DFT results

Calculations on MnSn6 [Cmcm] (at 3 GPa) with DFT (PBEsol) yield a density of states within about 0.4 eV of the Fermi level of 0.610 states/eV per atom, a spin polarisation near the Fermi level of -15.12 % and a largest spin moment on one atom of 3.037 μB.
Calculations on SrCuTeO6 [P-31m] with PBEsol+SOC yield a density of states within about 0.4 eV of the Fermi level of 0.385 states/eV per atom, a largest spin moment on one atom of 0.157 μB and a largest orbital moment on one atom, in size of 0.011 μB.
Calculations on AlAu2CuTe4 [P1] with DFT (PBEsol) yield a density of states within about 0.4 eV of the Fermi level of 0.512 states/eV per atom and an energy relative to the I-42m order of 4.426 meV/atom.
With DFT (PBEsol), we obtain for In3S4 [Fd-3m] (+2% biaxial strain in the (001) plane) a density of states within about 0.4 eV of the Fermi level of 0.329 states/eV per atom and a mean in-plane stress, positive in tension of 0.797 GPa.
With DFT (PBEsol), we obtain for InLa6Se8 [Fm-3m] a density of states within about 0.4 eV of the Fermi level of 0.421 states/eV per atom, a shear modulus (Hill average) of 26.55 GPa, a Young's modulus (Hill average) of 69.84 GPa, an elastic constant C11 of 151.1 GPa, an elastic constant C12 of 19.06 GPa and an elastic constant C44 of 12.86 GPa.
Calculations on Ba6N6ORe2 [R-3] (biaxially strained by +0.8% in the (0001) plane) with HSE06 hybrid DFT yield a density of states within about 0.4 eV of the Fermi level of 0.387 states/eV per atom and a largest spin moment on one atom of 0.094 μB.
With r2SCAN+rVV10, we obtain for Al5Ni6Sn [Cmmm] a density of states within about 0.4 eV of the Fermi level of 0.388 states/eV per atom.
With WC, we obtain for Au3BiInSb [P2_1/m] a density of states within about 0.4 eV of the Fermi level of 0.392 states/eV per atom.
With vdW-DF-cx, we obtain for Ba7Bi2GaO2 [I4/mmm] a density of states within about 0.4 eV of the Fermi level of 0.453 states/eV per atom.
Calculations on AgBi2Cu4Ni5 [Cm] with DFT (PBEsol) yield a density of states within about 0.4 eV of the Fermi level of 0.604 states/eV per atom.
Calculations on Sc4Ru3Pd [P4/mmm] with WC yield a density of states within about 0.4 eV of the Fermi level of 0.638 states/eV per atom.
With HSE06 hybrid DFT, we obtain for Au6ScZn [C2/m] (C2/m ordering) a density of states within about 0.4 eV of the Fermi level of 0.339 states/eV per atom.
Calculations on Hf3O2Sn [C2/m] with HSE06 hybrid DFT yield a density of states within about 0.4 eV of the Fermi level of 0.275 states/eV per atom.
Calculations on Nb10Si7 [P-31m] with DFT (PBEsol) yield a density of states within about 0.4 eV of the Fermi level of 0.487 states/eV per atom, a shear modulus (Hill average) of 117.3 GPa, a Young's modulus (Hill average) of 294.6 GPa, an elastic constant C11 of 381.1 GPa, an elastic constant C12 of 121.9 GPa and an elastic constant C13 of 109.1 GPa.
Calculations on Ag4S3 [I4_1/amd] with r2SCAN meta-GGA yield a density of states within about 0.4 eV of the Fermi level of 0.389 states/eV per atom.
With r2SCAN meta-GGA, we obtain for CdHg7Te8 [C2/m] a density of states within about 0.4 eV of the Fermi level of 0.467 states/eV per atom.
With r2SCAN+D3(BJ), we obtain for B2F8Nb [C2/m] (in the unit cell of VB2F8) a density of states within about 0.4 eV of the Fermi level of 0.606 states/eV per atom.
Calculations on Ag2Au8GaIn [C2/m] (Immm ordering) with r2SCAN meta-GGA yield a density of states within about 0.4 eV of the Fermi level of 0.283 states/eV per atom.
Calculations on Co2CuNbTi [P4_2/mnm] with r2SCAN+rVV10 yield a density of states within about 0.4 eV of the Fermi level of 0.775 states/eV per atom.
Calculations on Hf2WSi3C6 [P3m1] with DFT-LDA yield a density of states within about 0.4 eV of the Fermi level of 0.214 states/eV per atom.
Calculations on RuFeCoGa [P42/mmc] with HSE06 hybrid DFT yield a density of states within about 0.4 eV of the Fermi level of 0.304 states/eV per atom, a spin polarisation near the Fermi level of -26.35 % and a largest spin moment on one atom of 3.345 μB.
With HSE06 hybrid DFT, we obtain for As3HfLaZn [P2_1/m] (uniaxially strained by -1.2% along [001]) a density of states within about 0.4 eV of the Fermi level of 0.084 states/eV per atom.
With r2SCAN meta-GGA, we obtain for Co5MoPt6 [Immm] (at 6 gigapascals) (remark: doubtful) a density of states within about 0.4 eV of the Fermi level of 0.731 states/eV per atom, a spin polarisation near the Fermi level of -43.41 % and a largest spin moment on one atom of 2.081 μB.
With r2SCAN+D3(BJ), we obtain for ordered Al3Te3.5Se0.5 [Pm] (at 2 gigapascals) (remark: doubtful: the average over energy may be far from the value at the Fermi level itself, and can even change the other way) a density of states within about 0.4 eV of the Fermi level of 0.187 states/eV per atom.
Calculations on TiV3S5Te3 [P3m1] with r2SCAN+D3(BJ) yield a density of states within about 0.4 eV of the Fermi level of 0.458 states/eV per atom, a spin polarisation near the Fermi level of 4.27 % and a largest spin moment on one atom of 1.227 μB.
Calculations on Au3InSb2 [Cmcm] (+2% uniaxial strain along [100]) with BLYP yield a density of states within about 0.4 eV of the Fermi level of 0.377 states/eV per atom.
Calculations on MnRh2V [P4/mmm] with DFT-LDA (remark: not the ground state) yield a density of states within about 0.4 eV of the Fermi level of 1.321 states/eV per atom, a spin polarisation near the Fermi level of 9.06 % and a largest spin moment on one atom of 2.004 μB.
With DFT (PBEsol), we obtain for Hf2Zr2RuRh3 [Pm] (Amm2 order with 20% unlike pairs) a density of states within about 0.4 eV of the Fermi level of 0.493 states/eV per atom and an energy relative to the Amm2 order with 40% unlike pairs of 24.73 meV/atom.
With TASK, we obtain for MoNb3Ta2W6 [Immm] (at 4.5 gigapascals) a density of states within about 0.4 eV of the Fermi level of 0.524 states/eV per atom.
Calculations on MgMn3Ni3Sc5 [Imm2] with r2SCAN meta-GGA yield a density of states within about 0.4 eV of the Fermi level of 0.839 states/eV per atom, a spin polarisation near the Fermi level of -31.82 % and a largest spin moment on one atom of 3.788 μB.
With rev-vdW-DF2, we obtain for Nb3S5TaTe3 [P3m1] a density of states within about 0.4 eV of the Fermi level of 0.719 states/eV per atom.
With DFT-LDA, we obtain for MnNb2S4Se2 [P3m1] (spin polarisation off) a density of states within about 0.4 eV of the Fermi level of 0.778 states/eV per atom.